| formula | space group | system | functional | remark | result |
|---|---|---|---|---|---|
| ordered Sn0.25Ge0.75Se0.75Te0.25 | R3m, rhombohedral | - | SevenNet-l3i5 (machine-learned potential) | - | Hill-averaged shear modulus GH 15.49 GPa; modulus of elasticity (Hill average) 40.61 GPa; c11 75.47 GPa; c12 27.48 GPa; c13 27.23 GPa; c33 34.20 GPa |
| chromium manganese arsenide (CrMnAs) | P4/nmm, tetragonal | titanium substituting for manganese (Ti_Mn), substituted fraction x = 1/8 | DFT (PBEsol) | doubtful | mean density of states in a window of roughly ±0.4 eV centred on EF 0.873 states/eV per atom; spin polarization around the Fermi energy -3.49 %; M_tot per cell 0.710 Bohr magnetons; highest spin magnetic moment among all atomic sites 2.813 Bohr magnetons |
| CaO2 | C2/c | (010) surface, 3.5 Å film | DFT (LDA) | doubtful: it includes the strain energy of another functional's geometry | surface energy σ 1.07 J/m² |
| Br2Cl2Mo | C2/m, monoclinic | - | r²SCAN+rVV10 | - | mean density of states in a window of roughly ±0.4 eV centred on EF 0.331 states/eV per atom; spin polarization around the Fermi energy 92.22 %; Hill-averaged shear modulus GH 11.61 GPa; modulus of elasticity (Hill average) 29.84 GPa; highest spin magnetic moment among all atomic sites 0.729 Bohr magnetons; energy of mixing ΔE_mix (reference states: MoBr4 and MoCl4, both in space group C2/m) -10.28 meV atom⁻¹ |
| PtS2 | Fd-3m | (001) surface, 12.5 Å film | MACE-MPA-0+D3(BJ) (machine-learned potential) | - | surface energy σ 1.11 J/m² |
| potassium gold telluride (KAuTe2) | P4/mbm, tetragonal | (100)-oriented surface, d_slab = 4.0 Å | DFT (LDA) | - | conduction band minimum below the vacuum level 4.30 eV |
| intermetallic ScNi | Pm-3m, cubic | (110)-oriented surface, d_slab = 13.3 Å | DFT (r2SCAN) | - | surface energy σ 1.42 J/m² |
| intermetallic Ca4MgIn3 | R-3m, rhombohedral | germanium substituting for indium (Ge_In) (14-fold site), substituted fraction x = 1/12 | r²SCAN+SOC | - | mean density of states in a window of roughly ±0.4 eV centred on EF 0.436 states/eV per atom |